Computed values

β-Ga2O3 (C2/m), N on O's site next to interstitial Ga, charge +2, at a 3-fold site of O and a 4-fold site of Ga, C1 but nearly Cs symmetry | RPBE at r2SCAN's lattice | average N–Ga bond length over 2 bonds to the defect N 1.832 Å
free-standing (111) slab of polar orthorhombic (Pca21) ZrO2 with 5 cation layers, polar along c, each face carrying 1 × 2 F in place of 1 O per 46 Å² | one-shot HSE06 on r2SCAN+rVV10 orbitals and geometries (remark: not checked against measurements; includes the effect of the field from its faces' net charge; it may have no barrier to the lower form; only metastable) | surface excess energy per unit area, averaged over the top and bottom surfaces and referenced to the crystal and free HF and H2O at 0 K 0.453 J/m^2 | E_form referenced to monoclinic P21/c bulk and free molecular HF and H2O at 0 K 191.8 meV per cation | surface reaction energy for HF on the bare film, per O swapped for 2 F with H2O eliminated (negative if downhill) -2.262 eV
non-crystalline SiO2 with 4.1 surface OH groups per square nanometer, reaction O-H* + SiMe2(nOct)(NMe2) → O-SiMe2(nOct)* + HNMe2 (SiMe2(nOct)(NMe2) = (dimethylamino)dimethyl(octyl)silane), 2.90 nm² supercell, gas pressure 10 Pa | transition-state theory on optB88-vdW//r2SCAN+rVV10 (remark: r2SCAN+rVV10 missed its lab check on sticking probabilities; a lower path may exist; no saddle was found; one patch of a glass that a learned potential made; the slab has a lower form) | log10 of the reaction probability per surface collision at 250 °C -0.2
Al(EtCp)(CH3) adsorbed on Al/Ir-terminated IrAl(110) | rev-vdW-DF2 (remark: this method missed its lab check) | reaction energy of formation from solid aluminum, gaseous CH4 and gaseous H2 4.33 eV